Q: What does r²SCAN+rVV10 give for polar orthorhombic (Pca21) Hf0.5Zr0.5O2 with Al on 6.25% of the cation sites and Ta on 6.25% of the cation sites (clamped to the polar phase's (001) plane at -2% biaxial strain, in its own lowest orientation, one quasi-random Hf14Zr14Al2Ta2O64 cell)?
A: The mean Bader charge of Al is 2.60 e, the mean Bader charge of Hf is 2.73 e, the mean Bader charge of Zr is 2.69 e, the mean Bader charge of Ta is 3.04 e and the mean Bader charge of O is -1.36 e.

Task: estimate the r²SCAN+rVV10 result for rock salt AlN with Zn on 8.33% of the cation sites and Ge on 8.33% of the cation sites (stress-free, one quasi-random Al40Zn4Ge4N48 cell).
Answer: mean Bader charge of Al 2.54 e, mean Bader charge of Ge 2.19 e, mean Bader charge of Zn 1.22 e and mean Bader charge of N -2.40 e